Relaxed structures from a DFT study of interstitial H near the interface of Si3N4 on Si(111)

They can include metastable forms and reference structures, such as a clean host or a free molecule. Learned potentials proposed many of the starting structures, and made any amorphous part.

A periodic cell (H26N83Si172, charge +1), relaxed in HSE06:
281
Lattice="11.5491 0 0 0 13.3358 0 -0.9832 0.6514 26.3475" pbc="T T T"
Si 1.615 3.386 0.497
Si 7.44 6.499 0.457
Si 11.152 6.682 0.478
Si 3.625 6.923 0.58
Si 11.221 0.306 0.725
Si 5.288 3.599 0.7
Si 1.794 10.18 0.664
Si 5.703 10.208 0.699
Si 3.497 0.182 0.753
Si 9.328 10.229 0.924
Si 9.363 3.374 0.977
Si 7.488 0.179 1.133
Si 1.651 5.684 1.19
Si 11.325 8.996 1.264
Si 7.481 8.847 1.383
Si 5.452 5.757 1.531
Si 3.698 9.102 1.456
Si 1.577 12.396 1.484
Si 5.468 12.4 1.543
Si 3.494 2.377 1.558
Si 7.273 2.473 1.589
Si 9.333 5.654 1.587
Si 11.334 2.402 1.715
Si 9.429 12.418 1.793
Si 1.672 5.687 3.669
Si 11.325 9.01 3.715
Si 7.446 8.98 3.786
Si 3.638 9.054 3.815
Si 3.558 2.385 3.906
Si 7.388 2.414 3.929
Si 5.512 5.747 3.89
Si 9.35 5.705 3.925
Si 1.63 12.396 3.856
Si 5.482 12.405 3.884
Si 11.305 2.377 4.024
Si 9.424 12.388 4.075
Si 1.693 7.903 4.532
Si 3.567 4.615 4.63
Si 11.315 4.624 4.647
Si 9.395 7.945 4.611
Si 7.419 11.245 4.596
Si 3.568 11.271 4.611
Si 1.671 1.253 4.741
Si 5.485 1.284 4.702
Si 9.327 1.3 4.745
Si 7.414 4.617 4.703
Si 5.523 7.955 4.677
Si 11.331 11.206 4.676
Si 1.687 7.905 6.926
Si 3.584 4.595 7.017
Si 7.43 4.607 7.043
Si 11.282 4.604 7.012
Si 9.368 7.937 6.974
Si 5.509 7.958 7.03
Si -0.237 11.265 7.015
Si 3.586 11.276 6.955
Si 7.406 11.275 6.973
Si 1.675 1.266 7.086
Si 5.51 1.283 7.055
Si 9.33 1.277 7.094
Si -0.248 6.823 7.744
Si 1.685 10.139 7.713
Si 9.347 10.172 7.703
Si 1.644 3.507 7.835
Si 3.598 6.804 7.793
Si 7.426 6.829 7.777
Si 5.49 10.19 7.804
Si -0.268 13.505 7.832
Si 3.608 13.47 7.803
Si 5.523 3.503 7.862
Si 9.342 3.495 7.856
Si 7.399 13.483 7.872
Si 1.684 10.171 10.036
Si 9.343 10.173 10.026
Si -0.257 6.813 10.089
Si 7.398 6.811 10.123
Si 3.628 13.465 10.141
Si 1.625 3.515 10.207
Si 9.315 3.473 10.231
Si 3.614 6.779 10.161
Si 5.485 10.195 10.172
Si -0.264 13.538 10.203
Si 5.559 3.495 10.253
Si 7.392 13.475 10.273
Si -0.261 9.069 10.703
Si 3.587 2.366 10.832
Si 3.552 9.017 10.833
Si 7.434 9.045 10.8
Si 9.335 5.731 10.868
Si 1.689 12.388 10.869
Si 9.368 12.357 10.888
Si 1.658 5.752 10.975
Si -0.308 2.438 11.08
Si 5.531 5.708 11.102
Si 5.463 12.371 11.147
Si 7.433 2.333 11.189
Si -0.281 9.061 12.99
Si 3.563 2.377 13.132
Si 3.477 9.034 13.146
Si 7.387 9.058 13.104
Si 9.329 5.808 13.193
Si 9.389 12.304 13.212
Si 1.68 12.428 13.205
Si 1.728 5.814 13.353
Si -0.337 2.568 13.499
Si 5.568 5.717 13.553
Si 5.399 12.352 13.608
Si 7.47 2.282 13.693
Si 9.356 8.05 13.875
Si -0.18 11.221 13.882
Si 1.604 1.356 13.971
Si 5.438 8.077 13.989
Si 7.444 11.206 13.983
Si 3.568 4.516 14.083
Si 1.524 8.052 14.063
Si -0.283 5.026 14.191
Si 3.408 11.106 14.181
Si 9.579 1.008 14.32
Si 7.618 4.629 14.331
Si 5.26 1.298 14.379
H 7.675 10.848 15.402
N 9.685 8.223 15.594
N 5.422 8.681 15.614
N 0.218 11.162 15.608
N 1.753 1.507 15.704
N 3.328 3.997 15.722
N -0.566 5.854 15.818
N 1.06 8.383 15.799
N 3.045 10.416 15.817
H 7.121 1.783 15.923
N 10.003 13.54 15.87
H 9.39 9.12 15.965
N 4.626 1.484 16.076
N 8.074 4.766 16.06
H 6.244 8.434 16.156
H 1.432 0.773 16.346
Si 3.096 2.329 16.261
Si -0.422 7.605 16.308
Si 1.382 10.055 16.32
H -0.345 3.093 16.572
Si 4.353 9.553 16.633
Si 9.736 4.988 16.669
Si -0.449 12.335 16.663
H 6.651 13.241 16.682
N 7.128 2.05 16.903
N 10.282 3.364 16.891
N 7.374 12.614 16.996
Si 7.256 3.771 17.223
Si 8.944 13.254 17.196
Si 3.892 4.348 17.3
Si 5.462 2.116 17.474
N 5.553 3.925 17.494
H 3.278 7.636 17.533
H 2.183 5.811 17.625
H 8.223 7.865 17.556
H 3.579 12.483 17.583
N 5.295 10.518 17.689
N 9.853 11.853 17.728
N 0.778 13.04 17.691
N 3.701 8.51 17.81
N 3.127 2.877 17.909
N 1.042 10.374 18.016
Si 6.719 11.405 18.004
N 3.057 5.599 18.09
N -0.674 8.137 18.052
H 0.396 0.507 18.183
N 9.582 5.791 18.179
Si 9.708 2.662 18.331
N 9.419 0.993 18.445
Si 9.313 7.424 18.419
N 3.282 12.143 18.489
N 8.217 3.566 18.65
N 7.942 10.307 18.561
Si 1.627 11.905 18.696
H 10.009 5.331 18.974
Si 0.128 9.328 19.044
N 4.997 1.615 19.123
H 0.133 3.544 19.228
Si 4.536 11.195 19.163
Si 9.32 11.185 19.168
Si 4.479 8.42 19.322
N 5.949 12.177 19.33
H 7.299 1.01 19.415
N 6.166 8.102 19.379
Si 3.597 2.612 19.536
N -0.572 2.87 19.496
Si 7.403 9.218 19.701
Si 3.098 5.641 19.811
Si 8.656 0.639 19.929
H 1.446 1.895 19.973
N 8.509 7.739 20.018
N 10.393 10.121 20.035
Si 5.609 13.66 20.085
Si 7.801 4.167 20.175
N 6.588 5.399 20.218
N 3.734 7.18 20.194
N 4.021 4.199 20.289
N 4.199 9.861 20.267
N 8.617 12.305 20.315
N 1.226 9.017 20.359
N 1.533 11.961 20.42
N 2.297 2.027 20.515
Si 6.847 6.992 20.477
N 1.55 6.138 20.566
H 9.109 7.841 20.843
N 9.291 4.535 20.926
Si 2.224 7.723 20.872
N 9.13 1.815 21.121
Si 10.36 3.145 21.067
N 6.775 3.257 21.234
Si 5.503 4.417 21.218
N 7.231 9.917 21.219
N 4.403 12.942 21.173
Si 1.391 10.501 21.378
N 6.578 0.672 21.509
Si 2.798 12.529 21.571
Si 7.783 11.521 21.713
N 0.36 3.922 21.815
Si 10.255 10.077 21.804
Si 0.693 5.581 21.939
Si 7.6 1.964 21.966
Si 3.8 9.681 22.033
N 6.549 7.336 22.145
Si 2.03 1.972 22.231
N 2.777 10.97 22.323
N 2.741 8.307 22.406
Si 9.439 5.046 22.522
N 0.187 10.429 22.532
Si 5.506 13.132 22.498
N -0.819 6.195 22.553
Si 6.625 8.963 22.551
N 9.159 11.152 22.602
N 2.45 13.693 22.721
N 9.638 8.685 22.771
N 5.198 4.984 22.864
N 6.556 11.899 22.964
H 2.64 5.512 23.127
N 5.108 9.556 23.061
N 0.573 1.899 23.199
N 3.315 2.704 23.244
N 9.939 3.561 23.333
N 8.073 5.508 23.325
N 1.722 5.913 23.299
Si 6.471 6.101 23.401
Si 0.092 3.51 23.498
N 7.806 1.887 23.656
Si 10.504 7.47 23.68
Si 1.997 7.566 23.798
Si 8.931 9.915 23.797
N 4.97 13.898 23.943
Si 3.31 1.075 23.999
Si 4.391 3.848 24
N 7.309 9.54 24.073
Si 5.975 10.671 24.054
N 0.442 8.208 24.156
Si 0.211 9.944 24.192
Si 6.349 1.502 24.539
Si 9.123 2.648 24.568
Si 0.583 1.699 24.906
N 5.589 2.958 24.86
N 10.19 10.163 24.916
Si 8.37 5.698 25.011
H 3.912 8.031 24.993
H 2.033 11.211 24.976
N 9.695 6.868 25.144
N 0.616 3.484 25.162
H 6.262 3.625 25.231
N 6.747 6.443 25.155
N 2.988 7.663 25.19
H 4.964 12.261 25.203
N 10.346 1.459 25.344
H 3.421 5.591 25.318
N 1.147 10.832 25.279
H 10.149 11.088 25.323
N 2.171 0.986 25.36
N 3.898 4.7 25.388
N 5.092 11.263 25.365
N 8.571 4.024 25.573
H 7.648 13.296 25.595
N 7.048 0.735 25.844
H 8.155 11.267 25.833

A periodic cell (H26N83Si172, net moment 1 μB), relaxed in HSE06:
281
Lattice="11.5491 0 0 0 13.3358 0 -0.9832 0.6514 26.3475" pbc="T T T"
Si 7.438 6.505 0.447
Si 1.615 3.399 0.491
Si 11.146 6.685 0.454
Si 3.616 6.92 0.555
Si 11.23 0.317 0.727
Si 5.285 3.599 0.704
Si 1.781 10.179 0.651
Si 5.686 10.203 0.727
Si 3.491 0.193 0.787
Si 9.32 10.235 0.925
Si 9.351 3.39 0.997
Si 7.501 0.188 1.155
Si 1.647 5.695 1.176
Si 11.316 8.997 1.254
Si 7.478 8.849 1.392
Si 3.682 9.096 1.448
Si 5.449 5.763 1.514
Si 1.575 12.394 1.49
Si 5.474 12.409 1.546
Si 3.488 2.392 1.573
Si 7.267 2.481 1.606
Si 9.331 5.67 1.584
Si 11.333 2.416 1.712
Si 9.444 12.42 1.799
Si 1.689 5.705 3.649
Si 11.336 9.02 3.711
Si 7.463 8.986 3.791
Si 3.647 9.059 3.807
Si 3.571 2.401 3.914
Si 7.402 2.428 3.94
Si 9.365 5.726 3.916
Si 5.526 5.754 3.871
Si 1.641 12.402 3.858
Si 5.5 12.418 3.885
Si 11.321 2.393 4.018
Si 9.445 12.395 4.077
Si 1.705 7.913 4.531
Si 3.581 4.633 4.623
Si 11.336 4.648 4.619
Si 9.414 7.957 4.621
Si 3.584 11.278 4.601
Si 7.438 11.254 4.592
Si 1.684 1.264 4.735
Si 5.499 1.297 4.706
Si 9.348 1.311 4.735
Si 7.432 4.638 4.699
Si 5.535 7.955 4.663
Si 11.348 11.212 4.684
Si 1.713 7.919 6.926
Si 3.61 11.283 6.944
Si -0.227 4.635 6.971
Si 3.611 4.613 7.008
Si 7.464 4.63 7.038
Si 9.4 7.947 6.985
Si 5.532 7.95 7.011
Si -0.212 11.275 7.021
Si 7.434 11.282 6.963
Si 1.697 1.282 7.076
Si 5.533 1.298 7.054
Si 9.362 1.292 7.079
Si 1.713 10.152 7.715
Si 9.372 10.181 7.709
Si 1.665 3.53 7.811
Si 5.555 3.525 7.85
Si 9.401 3.522 7.805
Si -0.211 6.836 7.759
Si 3.619 6.816 7.801
Si 7.455 6.848 7.788
Si 5.517 10.178 7.764
Si -0.241 13.52 7.827
Si 3.627 13.479 7.788
Si 7.431 13.495 7.85
Si 1.717 10.187 10.039
Si 9.374 10.18 10.031
Si -0.2 6.827 10.111
Si 7.437 6.834 10.138
Si 5.515 10.171 10.115
Si 3.651 13.482 10.119
Si 1.649 3.544 10.176
Si 5.601 3.519 10.235
Si 9.404 3.509 10.161
Si 3.643 6.786 10.173
Si 7.433 13.491 10.24
Si -0.228 13.558 10.196
Si -0.225 9.086 10.713
Si 3.606 2.398 10.769
Si 3.582 9.026 10.834
Si 7.464 9.069 10.83
Si 9.384 5.748 10.856
Si 1.719 12.405 10.87
Si 9.402 12.372 10.863
Si 1.707 5.753 11.031
Si 5.496 12.341 11.045
Si 7.533 2.379 11.084
Si -0.256 2.453 11.085
Si 5.567 5.727 11.108
Si -0.238 9.082 13.003
Si 3.633 2.382 13.055
Si 9.385 5.82 13.179
Si 3.505 9.048 13.153
Si 7.422 9.082 13.151
Si 9.423 12.34 13.184
Si 1.696 12.464 13.209
Si 1.81 5.784 13.439
Si 5.446 12.291 13.45
Si 7.676 2.373 13.515
Si -0.243 2.579 13.524
Si 5.601 1.274 13.598
Si 5.605 5.734 13.559
Si 9.395 8.057 13.867
Si -0.166 11.253 13.891
Si 1.721 1.382 14.011
Si 5.46 8.099 14.017
Si 7.486 11.257 13.986
Si 3.686 4.436 14.14
Si 1.555 8.056 14.091
Si -0.243 5.038 14.213
Si 3.402 11.128 14.17
Si 9.61 1.047 14.281
Si 7.655 4.681 14.316
H 7.626 11.106 15.466
N 9.686 8.224 15.589
N 5.408 8.724 15.631
N 0.162 11.225 15.632
N 1.901 1.479 15.736
N 3.613 3.765 15.727
H 6.548 2.224 15.763
N -0.568 5.866 15.824
N 1.042 8.432 15.804
N 3.012 10.458 15.808
H 4.558 13.621 15.759
N 9.846 13.565 15.855
N 8.052 4.795 16.021
H 9.38 9.118 15.958
H 6.154 8.378 16.229
H 1.517 0.728 16.311
Si -0.424 7.614 16.316
Si 1.341 10.11 16.33
Si 3.284 2.176 16.434
N 4.458 0.881 16.572
H -0.347 3.174 16.641
Si 9.674 5.01 16.631
Si 4.312 9.586 16.635
N 6.834 2.304 16.739
Si -0.577 12.387 16.672
N 10.231 3.386 16.829
Si 7.017 3.965 17.245
Si 8.761 13.329 17.194
Si 4.025 4.394 17.309
N 7.039 13.027 17.325
Si 5.877 1.114 17.532
N 5.605 4.75 17.549
H 3.233 7.635 17.509
H 8.186 7.917 17.533
H 1.961 5.379 17.701
N 5.215 10.579 17.703
N 9.669 11.895 17.669
H 3.546 12.666 17.749
N 0.646 13.049 17.747
N 3.665 8.512 17.788
N 3.247 2.905 17.969
N 2.906 5.537 18.029
N 10.84 8.15 18.048
N 0.992 10.404 18.031
N 9.527 5.813 18.15
Si 6.601 11.517 18.078
H 0.326 0.567 18.195
Si 9.608 2.717 18.265
N 9.337 1.048 18.41
Si 9.265 7.446 18.393
N 7.838 10.37 18.548
N 8.114 3.583 18.603
N 3.207 12.17 18.571
Si 1.547 11.938 18.738
H 9.994 5.364 18.928
Si 0.083 9.338 19.042
H 0.099 3.542 19.123
Si 9.237 11.213 19.149
N 5.132 1.481 19.171
Si 4.435 11.158 19.194
Si 4.433 8.385 19.301
N -0.628 2.899 19.403
N 6.123 8.115 19.38
Si 3.752 2.575 19.53
N 5.857 12.086 19.508
H 7.308 1.089 19.576
Si 3.069 5.584 19.742
Si 7.338 9.254 19.689
Si 8.671 0.668 19.938
H 1.605 1.821 19.964
N 8.469 7.779 19.994
N 10.337 10.152 20.009
N 3.696 7.13 20.141
Si 7.763 4.152 20.155
N 4.048 4.181 20.309
N 6.603 5.406 20.305
N 4.114 9.81 20.274
N 8.589 12.331 20.317
Si 5.558 13.578 20.252
N 1.172 8.997 20.358
N 2.426 1.974 20.542
N 1.517 6.108 20.529
Si 6.825 7.008 20.472
N 1.484 11.96 20.475
Si 2.193 7.686 20.828
H 9.075 7.878 20.813
N 9.258 4.511 20.914
Si 10.36 3.158 20.984
N 9.167 1.814 21.146
N 6.758 3.222 21.235
Si 5.503 4.415 21.241
N 7.192 9.941 21.223
N 4.371 12.943 21.342
Si 1.347 10.475 21.384
N 6.594 0.618 21.617
Si 7.73 11.556 21.726
Si 2.755 12.498 21.654
N 0.301 3.914 21.768
Si 10.2 10.097 21.787
Si 0.643 5.571 21.886
Si 7.612 1.956 21.981
Si 3.756 9.635 22.041
N 6.527 7.351 22.143
Si 2.082 1.94 22.245
N 2.714 8.246 22.377
N 2.725 10.915 22.353
Si 9.418 5.031 22.506
N 10.69 6.209 22.5
Si 6.596 8.972 22.546
N 0.132 10.425 22.526
N 9.112 11.164 22.605
Si 5.499 13.123 22.631
N 9.596 8.694 22.753
N 2.423 13.662 22.813
N 5.195 4.983 22.886
N 6.534 11.87 23.042
H 2.57 5.455 23.112
N 5.07 9.538 23.07
N 0.608 1.936 23.2
N 3.349 2.68 23.271
N 8.057 5.507 23.318
N 1.655 5.869 23.277
N 9.946 3.619 23.401
Si 6.462 6.112 23.391
Si 0.094 3.538 23.482
Si 10.469 7.47 23.64
N 7.819 1.914 23.677
Si 1.954 7.528 23.769
Si 8.893 9.914 23.791
Si 4.404 3.849 24.016
Si 3.308 1.074 24.06
N 0.411 8.196 24.129
N 7.28 9.513 24.085
Si 5.938 10.63 24.087
N 4.974 13.907 24.06
Si 0.175 9.931 24.179
Si 6.372 1.538 24.581
Si 9.131 2.679 24.592
Si 0.594 1.734 24.91
N 5.616 2.994 24.896
H 3.882 7.978 24.943
N 10.157 10.151 24.912
Si 8.359 5.701 24.998
H 2.009 11.182 24.953
N 9.683 6.871 25.124
N 0.629 3.507 25.16
H 6.301 3.672 25.222
N 6.74 6.452 25.151
N 2.952 7.637 25.16
H 4.959 12.238 25.231
H 3.381 5.571 25.322
N 1.12 10.817 25.265
H 10.122 11.078 25.314
N 2.162 1.011 25.403
N 10.36 1.483 25.355
N 3.877 4.692 25.397
N 5.055 11.235 25.39
N 8.546 4.042 25.598
H 7.687 13.335 25.613
H 8.14 11.273 25.836
N 7.101 0.78 25.877

A periodic cell (H26N83Si172, charge -1), relaxed in HSE06:
281
Lattice="11.5491 0 0 0 13.3358 0 -0.9832 0.6514 26.3475" pbc="T T T"
Si 1.6 3.404 0.493
Si 7.425 6.507 0.454
Si 11.13 6.687 0.452
Si 3.6 6.921 0.563
Si 11.208 0.322 0.73
Si 5.274 3.602 0.703
Si 1.767 10.182 0.651
Si 3.474 0.192 0.763
Si 5.669 10.197 0.753
Si 9.303 10.231 0.929
Si 9.335 3.396 1.003
Si 7.482 0.186 1.151
Si 1.635 5.696 1.181
Si 11.303 8.997 1.246
Si 7.468 8.841 1.407
Si 5.439 5.761 1.522
Si 3.665 9.093 1.461
Si 1.562 12.397 1.486
Si 3.481 2.386 1.564
Si 7.257 2.478 1.61
Si 9.323 5.67 1.596
Si 5.456 12.408 1.552
Si 11.322 2.419 1.715
Si 9.428 12.418 1.793
Si 1.704 5.686 3.655
Si 11.349 8.998 3.707
Si 3.656 9.039 3.818
Si 7.477 8.96 3.801
Si 3.586 2.379 3.906
Si 7.416 2.406 3.941
Si 5.541 5.731 3.876
Si 9.386 5.702 3.93
Si 1.656 12.385 3.855
Si 5.511 12.4 3.889
Si 11.337 2.375 4.019
Si 9.458 12.375 4.07
Si 1.716 7.892 4.54
Si 3.599 4.607 4.627
Si 11.364 4.623 4.641
Si 9.433 7.933 4.63
Si 7.454 11.23 4.588
Si 3.596 11.259 4.608
Si 1.702 1.246 4.736
Si 5.515 1.277 4.71
Si 9.367 1.289 4.734
Si 7.45 4.611 4.705
Si 5.548 7.928 4.668
Si 11.364 11.191 4.679
Si 1.745 7.885 6.935
Si 3.641 11.251 6.949
Si -0.166 4.593 6.998
Si 3.65 4.573 7.012
Si 7.503 4.585 7.044
Si 5.563 7.904 7.012
Si 9.436 7.906 6.993
Si -0.178 11.24 7.018
Si 7.469 11.241 6.957
Si 1.735 1.249 7.077
Si 5.568 1.264 7.056
Si 9.402 1.256 7.075
Si 1.747 10.118 7.724
Si 9.41 10.14 7.709
Si 9.453 3.484 7.805
Si -0.171 6.797 7.775
Si 3.651 6.773 7.809
Si 7.49 6.801 7.789
Si 5.551 10.131 7.751
Si 3.663 13.448 7.793
Si -0.2 13.483 7.828
Si 7.472 13.454 7.836
Si 1.731 3.481 7.859
Si 5.592 3.486 7.864
Si 1.767 10.145 10.049
Si 9.429 10.125 10.03
Si -0.143 6.774 10.127
Si 7.484 6.766 10.137
Si 5.568 10.1 10.093
Si 3.709 13.435 10.123
Si 1.762 3.471 10.244
Si 9.491 3.462 10.156
Si 3.688 6.731 10.183
Si 7.494 13.435 10.216
Si -0.168 13.512 10.195
Si 5.662 3.468 10.25
Si -0.169 9.035 10.724
Si 3.632 8.972 10.838
Si 7.516 9 10.808
Si 3.72 2.313 10.902
Si 9.44 5.696 10.866
Si 9.463 12.32 10.855
Si 1.778 12.364 10.881
Si 7.622 2.333 11.037
Si 5.557 12.263 10.993
Si -0.174 2.403 11.099
Si 1.762 5.697 11.064
Si 5.611 5.675 11.128
Si -0.174 9.03 13.014
Si 7.483 8.989 13.121
Si 3.851 2.238 13.217
Si 9.443 5.758 13.19
Si 3.554 8.988 13.158
Si 9.489 12.278 13.172
Si 1.761 12.436 13.223
Si 7.767 2.31 13.436
Si 5.527 12.18 13.367
Si -0.119 2.535 13.535
Si 1.876 5.719 13.475
Si 5.64 5.684 13.586
Si 5.826 1.07 13.946
Si 9.457 7.996 13.857
Si -0.095 11.21 13.891
Si 7.557 11.152 13.934
Si 5.511 8.057 14.037
Si 1.839 1.343 14.079
Si 1.612 8.002 14.116
Si 3.46 11.078 14.141
Si 9.734 1 14.24
Si 3.749 4.35 14.206
Si -0.19 4.998 14.248
Si 7.692 4.63 14.306
H 7.703 10.951 15.399
N 9.724 8.199 15.578
N 5.456 8.718 15.638
N 0.226 11.197 15.629
N 1.933 1.453 15.808
H 7.729 2.365 15.807
N 3.612 3.749 15.807
N -0.543 5.853 15.842
N 1.084 8.408 15.819
N 3.057 10.439 15.784
N 9.966 13.546 15.827
H 9.407 9.098 15.926
N 8.049 4.812 16.013
H 4.056 13.496 16.069
H 6.211 8.398 16.239
Si 6.12 0.91 16.261
Si -0.392 7.606 16.332
Si 1.399 10.091 16.342
H 1.483 0.744 16.391
N 6.98 2.359 16.495
Si 3.266 2.197 16.579
Si 9.663 5.028 16.637
Si 4.353 9.593 16.637
N 4.439 0.883 16.675
H -0.376 3.179 16.66
Si -0.5 12.361 16.672
N 10.196 3.391 16.817
N 7.151 12.923 16.945
Si 8.847 13.283 17.122
Si 7 3.942 17.233
Si 3.991 4.394 17.397
H 3.259 7.65 17.521
H 8.198 7.988 17.513
N 5.591 4.679 17.586
H 1.973 5.465 17.694
N 5.229 10.612 17.688
N 9.732 11.876 17.657
N 3.667 8.545 17.782
N 0.678 13.057 17.758
N 2.911 5.62 18.043
N 10.847 8.174 18.047
N 1.028 10.414 18.037
Si 6.599 11.602 17.971
H 3.592 12.917 17.956
N 3.138 2.974 18.074
N 9.503 5.852 18.142
H 0.331 0.56 18.213
Si 9.563 2.72 18.252
N 9.29 1.048 18.355
Si 9.255 7.49 18.386
N 7.811 10.435 18.529
N 8.087 3.597 18.604
N 3.219 12.215 18.592
Si 1.575 11.955 18.756
H 9.845 5.371 18.967
Si 0.078 9.371 19.044
H 0.007 3.623 19.087
Si 9.228 11.241 19.139
Si 4.479 11.25 19.194
Si 4.405 8.456 19.312
N 5.855 12.284 19.346
N -0.674 2.936 19.385
N 6.095 8.158 19.381
H 7.22 1.147 19.503
Si 3.562 2.665 19.697
Si 7.298 9.321 19.675
N 4.875 1.731 19.759
Si 3.021 5.674 19.767
Si 8.579 0.703 19.882
N 8.439 7.823 19.978
N 10.317 10.174 20.001
H 1.268 2.244 20.076
Si 7.704 4.155 20.163
N 3.643 7.222 20.153
N 6.554 5.425 20.311
N 4.122 9.892 20.272
N 8.591 12.371 20.285
Si 5.472 13.679 20.265
N 3.921 4.311 20.388
N 1.141 9.046 20.381
N 1.458 6.176 20.54
Si 6.795 7.034 20.457
N 1.478 11.975 20.487
N 2.138 2.123 20.58
H 9.045 7.915 20.797
N 9.211 4.549 20.902
Si 2.148 7.74 20.853
Si 10.3 3.192 20.963
N 9.115 1.846 21.102
Si 5.435 4.427 21.241
N 7.149 10.025 21.207
N 6.73 3.252 21.286
Si 1.311 10.512 21.405
N 4.42 12.742 21.366
N 6.662 13.85 21.621
Si 7.702 11.668 21.729
Si 2.766 12.491 21.658
N 0.22 3.958 21.783
Si 10.164 10.134 21.777
Si 0.596 5.608 21.891
Si 7.576 1.949 21.974
Si 3.735 9.684 22.044
N 6.509 7.39 22.131
Si 1.995 1.969 22.258
N 2.689 8.283 22.398
N 2.671 10.927 22.398
Si 9.381 5.055 22.5
N 10.642 6.244 22.503
Si 6.576 9.02 22.522
N 0.087 10.465 22.534
N 9.081 11.205 22.592
Si 5.508 13.073 22.638
N 9.566 8.734 22.751
N 2.44 13.711 22.761
N 5.167 5.012 22.903
H 2.526 5.48 23.107
N 5.051 9.573 23.069
N 6.56 11.879 23.142
N 0.543 1.943 23.219
N 3.289 2.723 23.291
N 8.026 5.538 23.32
N 1.615 5.898 23.282
N 9.893 3.644 23.414
Si 6.432 6.144 23.381
Si 0.036 3.551 23.484
Si 10.429 7.503 23.639
N 7.791 1.918 23.677
Si 1.921 7.555 23.774
Si 8.861 9.956 23.78
N 4.956 0.593 24.026
Si 3.299 1.111 24.03
Si 4.372 3.875 24.018
N 0.374 8.224 24.135
N 7.263 9.505 24.087
Si 5.928 10.625 24.118
Si 0.138 9.958 24.177
Si 6.341 1.547 24.57
Si 9.087 2.692 24.593
Si 0.563 1.751 24.918
N 5.58 3.002 24.901
H 3.842 8.018 24.946
N 10.123 10.19 24.914
H 1.987 11.186 24.948
Si 8.329 5.718 24.995
N 9.656 6.887 25.13
N 0.594 3.524 25.165
H 6.269 3.68 25.218
N 6.716 6.471 25.159
N 2.923 7.65 25.17
H 3.391 5.61 25.335
N 1.099 10.826 25.269
H 10.094 11.124 25.303
H 4.92 12.219 25.251
N 2.139 1.014 25.383
N 10.329 1.496 25.366
N 3.861 4.716 25.41
N 5.03 11.219 25.421
N 8.511 4.058 25.606
H 7.628 13.324 25.594
H 8.102 11.265 25.844
N 7.065 0.782 25.871
